DFT results

With LDA, we obtain for the (010) surface of monoclinic ZrO2 (space group P21/c) (5.2 Å film) a valence band maximum below the vacuum level of 4.2 eV.

With PBEsol, we obtain for the (101) surface of Zr<sub>2</sub>Ga (space group I4/mcm, no. 140) (6.3 Å film) a DOS near E<sub>F</sub> (about ±0.2 eV) of 1.048 states/eV per atom.

With PBE, we obtain for Co2AgCu4 (space group C2/m) a lattice parameter a of 11.41 Å, a lattice parameter b of 2.607 Å, a unit-cell parameter c of 6.430 Å, a D<sub>calc</sub> of 9.013 g/cm³, a mean nearest-neighbour distance of 2.483 Å and a lattice parameter β (conventional cell) of 112.4 degrees.

Calculations on KYCdAs<sub>2</sub> (space group Cmc2<sub>1</sub>, no. 36) with PET-MAD-S 1.6 (machine-learned potential) yield an enthalpy of formation of -0.9 eV atom⁻¹.

With PBE, we obtain for neutral antisite Ga on the Sc sublattice (Ga<sub>Sc</sub>) (site 2 of 4) in GaSc<sub>2</sub>N<sub>3</sub> (space group P3m1, no. 156) (36-atom cell, from the pure elements) an E<sub>f</sub> of 2.7 eV.

With PBEsol, we obtain for a neutral C vacancy in Nb2GaC MAX phase (space group P63/mmc) (32-atom cell) an average outward breathing displacement of the defect's nearest neighbours of -0.008 Å and a maximum atomic displacement in the host lattice of 0.030 Å.

Calculations on the (010) surface of ordered HgS<sub>0.5</sub>Se<sub>0.5</sub> (space group Cm, no. 8) (8.5 Å film) with PBEsol yield a valence band maximum below the vacuum level of 5.5 eV.

Calculations on a neutral N vacancy (next to 2 Mo and 4 Nb) in NbMoN2 (space group Pmm2) (32-atom cell) with r2SCAN yield an average outward breathing displacement of the defect's nearest neighbours of 0.002 Å and a maximum atomic displacement in the host lattice of 0.029 Å.

With MEAM (force field), we obtain for the (0001) surface of Co2Ni (space group P-3m1) (12.0 Å film) a surface energy σ of 1.7 J/m2.

Calculations on ZnSiN<sub>2</sub> (space group R3m, no. 160) with PET-MAD-S 1.6+D3(BJ) (machine-learned potential) yield a bulk modulus B<sub>0</sub> of 192 GPa.

With PBE, we obtain for SiGe<sub>2</sub>C<sub>2</sub> (space group Cm, no. 8) a DOS near E<sub>F</sub> (about ±0.4 eV) of 0.121 states/eV per atom.

Calculations on an Al dopant on a Cd site (Al<sub>Cd</sub>) (site 5 of 6) in Cd<sub>3</sub>S<sub>2</sub>Se (space group P3m1, no. 156) (1 in 18) with LDA (remark: doubtful: it includes the strain energy of another functional's geometry) yield a substitution energy of -0.1 eV.